DFT results

Within r2SCAN+rVV10 with HSE06 band edges, aluminum-site tantalum in AlSb (F-43m) is found to have a zero phonon line (electron capture at charge +1) of 1.30 eV, a relaxation energy (electron capture at charge +1) of 0.09 eV and an emission width at 300 K (electron capture at charge +1) of 0.16 eV.

Tungsten-site manganese in 2H-Se2W was studied in DD-RSH-CAM (remark: this method missed its lab check on levels), where its zero phonon line (electron capture at charge 0) equals 0.90 eV, its relaxation energy (electron capture at charge 0) equals 0.05 eV, its emission peak if radiative (electron capture at charge 0) equals 0.84 eV and its emission width at 300 K (electron capture at charge 0) equals 0.13 eV.

Within r2SCAN with HSE06 band edges, Se on O's site in rutile TiO2 (P42/mnm) is found to have a zero phonon line (electron capture at charge +5) of 1.82 eV, a relaxation energy (electron capture at charge +5) of 0.87 eV, a mean phonon energy (electron capture at charge +5) of 54 meV, a lower bound on the Huang Rhys factor (electron capture at charge +5) of 16.2, a classical barrier to nonradiative capture (electron capture at charge +5) of 0.26 eV and an emission width at 300 K (electron capture at charge +5) of 0.58 eV.

Within DD-RSH-CAM, nitrogen-site boron in N2OSi2 (Cmc21) is found to have a zero phonon line (hole capture at charge -1) of 4.27 eV, a relaxation energy (hole capture at charge -1) of 0.92 eV, a mean phonon energy (hole capture at charge -1) of 96 meV, a lower bound on the Huang Rhys factor (hole capture at charge -1) of 9.6, a classical barrier to nonradiative capture (hole capture at charge -1) of 3.03 eV and an emission peak if radiative (hole capture at charge -1) of 3.35 eV.

Co on Cu's site in Cu2O (Pn-3m) was studied in r2SCAN with HSE06 band edges (remark: this method missed its lab check on levels), where its zero phonon line (electron capture at charge +1) equals 1.24 eV, its relaxation energy (electron capture at charge +1) equals 0.06 eV and its emission width at 300 K (electron capture at charge +1) equals 0.13 eV.

Indium-site nickel in ordered In0.125Al0.875N (Cm) (ordered alloy) was studied in HSE06 (remark: this method missed its lab check on levels), where its zero phonon line (hole capture at charge -1) equals 2.28 eV, its relaxation energy (hole capture at charge -1) equals 0.63 eV, its mean phonon energy (hole capture at charge -1) equals 83 meV, its lower bound on the Huang Rhys factor (hole capture at charge -1) equals 7.6, its classical barrier to nonradiative capture (hole capture at charge -1) equals 1.09 eV and its emission peak if radiative (hole capture at charge -1) equals 1.65 eV.

Within r2SCAN with HSE06 band edges, a chromium interstitial in C-type O3Sc2 (remark: a lower state may be missing; an unsure finite-size correction; a charge may not be stable) is found to have a zero phonon line (hole capture at charge +2) of 3.19 eV, a relaxation energy (hole capture at charge +2) of 0.90 eV, a mean phonon energy (hole capture at charge +2) of 69 meV, a lower bound on the Huang Rhys factor (hole capture at charge +2) of 13.0, a classical barrier to nonradiative capture (hole capture at charge +2) of 1.45 eV and an emission width at 300 K (hole capture at charge +2) of 0.63 eV.

Molybdenum-site rhenium in hexagonal MoTe2 was studied in DD-RSH-CAM, where its zero phonon line (hole capture at charge 0) equals 0.70 eV, its relaxation energy (hole capture at charge 0) equals 0.22 eV, its mean phonon energy (hole capture at charge 0) equals 15 meV, its lower bound on the Huang Rhys factor (hole capture at charge 0) equals 14.9, its classical barrier to nonradiative capture (hole capture at charge 0) equals 0.25 eV and its emission peak if radiative (hole capture at charge 0) equals 0.47 eV.

Within HSE06, arsenic-site oxygen in cubic AsB (remark: this method missed its lab check on levels) is found to have a zero phonon line (hole capture at charge -1) of 1.14 eV, a relaxation energy (hole capture at charge -1) of 0.18 eV, a mean phonon energy (hole capture at charge -1) of 54 meV, a lower bound on the Huang Rhys factor (hole capture at charge -1) of 3.3, a classical barrier to nonradiative capture (hole capture at charge -1) of 1.32 eV and an emission peak if radiative (hole capture at charge -1) of 0.96 eV.

Interstitial Cr in monoclinic HfO2 (P21/c) was studied in HSE06 (remark: a lower state may be missing; this method missed its lab check on levels), where its zero phonon line (electron capture at charge +3) equals 3.68 eV, its relaxation energy (electron capture at charge +3) equals 1.49 eV, its mean phonon energy (electron capture at charge +3) equals 58 meV, its lower bound on the Huang Rhys factor (electron capture at charge +3) equals 25.8, its classical barrier to nonradiative capture (electron capture at charge +3) equals 0.81 eV and its emission peak if radiative (electron capture at charge +3) equals 2.19 eV.

Within r2SCAN with HSE06 band edges, nickel on a lattice site in C (Fd-3m) (remark: this method missed its lab check on levels) is found to have a zero phonon line (electron capture at charge +1) of 3.52 eV, a relaxation energy (electron capture at charge +1) of 0.30 eV, a mean phonon energy (electron capture at charge +1) of 81 meV, a lower bound on the Huang Rhys factor (electron capture at charge +1) of 3.7, a classical barrier to nonradiative capture (electron capture at charge +1) of 8.73 eV and an emission width at 300 K (electron capture at charge +1) of 0.38 eV.

Aluminum-site iron in ordered Ga0.125Al0.875N (Cm) (atomically ordered alloy, substitution at the 2a Wyckoff site, 4 neighbouring N atoms, average site–N distance 1.90 Å) was studied in DD-RSH-CAM (remark: this method missed its lab check on levels), where its zero phonon line (hole capture at charge -1) equals 4.08 eV, its relaxation energy (hole capture at charge -1) equals 0.79 eV, its mean phonon energy (hole capture at charge -1) equals 85 meV, its lower bound on the Huang Rhys factor (hole capture at charge -1) equals 9.3, its classical barrier to nonradiative capture (hole capture at charge -1) equals 3.42 eV and its emission peak if radiative (hole capture at charge -1) equals 3.29 eV.

A tungsten interstitial in monoclinic O2Zr (P21/c) was studied in HSE06 (remark: a lower state may be missing; a charge may not be stable; this method missed its lab check on levels), where its zero phonon line (electron capture at charge +4) equals 2.90 eV, its relaxation energy (electron capture at charge +4) equals 1.33 eV, its mean phonon energy (electron capture at charge +4) equals 64 meV, its classical barrier to nonradiative capture (electron capture at charge +4) equals 0.46 eV, its emission peak if radiative (electron capture at charge +4) equals 1.57 eV and its emission width at 300 K (electron capture at charge +4) equals 0.75 eV.

A phosphorus interstitial in α-N4Si3 (P31c) was studied in DD-RSH-CAM (remark: a lower state may be missing; this method missed its lab check on levels), where its zero phonon line (hole capture at charge -1) equals 4.09 eV, its relaxation energy (hole capture at charge -1) equals 1.21 eV, its mean phonon energy (hole capture at charge -1) equals 68 meV, its lower bound on the Huang Rhys factor (hole capture at charge -1) equals 17.9, its classical barrier to nonradiative capture (hole capture at charge -1) equals 1.70 eV and its emission peak if radiative (hole capture at charge -1) equals 2.87 eV.

Yttrium-site palladium in C-type O3Y2 (Wyckoff 8a site, 6-fold coordinated by O, mean neighbour distance 2.28 Å) was studied in r2SCAN with HSE06 band edges, where its zero phonon line (electron capture at charge 0) equals 2.96 eV, its relaxation energy (electron capture at charge 0) equals 1.33 eV, its mean phonon energy (electron capture at charge 0) equals 59 meV, its lower bound on the Huang Rhys factor (electron capture at charge 0) equals 22.5, its classical barrier to nonradiative capture (electron capture at charge 0) equals 0.50 eV and its emission width at 300 K (electron capture at charge 0) equals 0.73 eV.

Within HSE06, an iron interstitial in Si-I (remark: a lower state may be missing; this method missed its lab check on levels) is found to have a zero phonon line (hole capture at charge 0) of 0.70 eV, a relaxation energy (hole capture at charge 0) of 0.11 eV, a mean phonon energy (hole capture at charge 0) of 40 meV, a lower bound on the Huang Rhys factor (hole capture at charge 0) of 2.6, a classical barrier to nonradiative capture (hole capture at charge 0) of 0.84 eV and an emission peak if radiative (hole capture at charge 0) of 0.60 eV.